{"formula": "polar o-phase (Pca21) Hf0.5Zr0.5O2 (101) film with 8 layers of metal ions and vacuum on both sides", "case": "polar along c, Hf and Zr ordered in alternate layers, after adsorption of 1 NH3 on each face of the 37 Å² cell", "xc": "r2SCAN+rVV10", "remark": "not checked against measurements", "bulk energy of the parent phase with respect to monoclinic P21/c bulk [meV per cation]": 38.7}